First-principles data

* 1T-tantalum(IV) selenide (space group P-3m1), isolated sheet, 2 layers thick: PBE+D3(BJ) cleavage energy 0.64 J/m2
* HfSSe (space group C2/m), isolated sheet, 1-layer slab: PBE+D3(BJ) cleavage energy 0.40 J/m2
* PbSnO2 (space group P4/nmm), isolated sheet, 3 layers thick: rev-vdW-DF2 cleavage energy 0.35 J/m2
* hexagonal GaTe (space group P63/mmc), sheet, 3 layers: r2SCAN+D3(BJ) cleavage energy 0.25 J/m2
* BiSbTe3 (space group P2_1/m), isolated sheet, 1-layer slab: DFT (LDA) cleavage energy 0.29 J/m2
* In4Ga2TeSe5 (space group Cm), isolated sheet, 2 layers thick: optB88-vdW cleavage energy 0.29 J/m2
* 3R-MoSSe, isolated sheet, 4 layers thick: PET-MAD-S 1.6+D3(BJ) (machine-learned potential) cleavage energy 0.52 J/m2
* ZrPtSe2Te2 (space group Pm), isolated sheet, 2 layers thick: PBE+D3(BJ) cleavage energy 0.62 J/m2